Simulation summary

NiCo4Zr5(010) (Cmcm) / r2SCAN (remark: on (010), O next to Zr, H to Ni and Zr) / E_a(H2O* dissociation, r2SCAN): 0.12 eV / r2SCAN energy of H2O fragments coadsorbed on neighboring sites: -2.83 eV
Ru5Mg2B4(100) (Pbam) / r2SCAN (remark: on (100), O next to Mg, H to Mg and Ru) / E_a(H2O* dissociation, r2SCAN): 0.41 eV / r²SCAN transition state energy for dissociative chemisorption of H2O: -0.49 eV
BaAuSn3 (I4mm), (112) surface / r2SCAN (remark: on the Sn side of (112), O next to Ba, H to Sn) / E_a(H2O* dissociation, r2SCAN): 1.20 eV / r2SCAN E_act for surface dissociation of H2O (gas-phase initial state): 0.51 eV / r²SCAN transition state energy for dissociative chemisorption of H2O: 0.513 eV
α-copper indium selenide(110) / r2SCAN (remark: on (110), O next to In, H to Se) / E_a(H2O* dissociation, r2SCAN): 1.07 eV / r2SCAN E_act for surface dissociation of H2O (gas-phase initial state): 0.22 eV / r2SCAN energy of H2O fragments coadsorbed on neighboring sites: 0.06 eV / r²SCAN transition state energy for dissociative chemisorption of H2O: 0.219 eV
MoHfN(001) (P4/nmm) / r2SCAN (remark: on (001), O next to Hf, H to Hf and N) / E_a(H2O* dissociation, r2SCAN): 0.34 eV / r²SCAN transition state energy for dissociative chemisorption of H2O: -0.36 eV
HfZrZn2 (Fm-3m), (110) surface / r2SCAN (remark: on (110), next to Hf) / E_a(H2O* dissociation, r2SCAN): 0.32 eV / r²SCAN transition state energy for dissociative chemisorption of H2O: -0.753 eV
Pd4Ni3(112) (C2/m) / r2SCAN (remark: on (112), O next to Ni, H to Pd) / E_a(H2O* dissociation, r2SCAN): 0.93 eV / r2SCAN E_act for surface dissociation of H2O (gas-phase initial state): 0.34 eV / r²SCAN transition state energy for dissociative chemisorption of H2O: 0.341 eV
Co7Fe9(110) (Pm-3m) / r2SCAN (remark: on the Fe5Co3 side of (110), O next to Fe, H to Co and Fe) / E_a(H2O* dissociation, r2SCAN): 0.55 eV / r2SCAN energy of H2O fragments coadsorbed on neighboring sites: -1.87 eV / r²SCAN transition state energy for dissociative chemisorption of H2O: -0.043 eV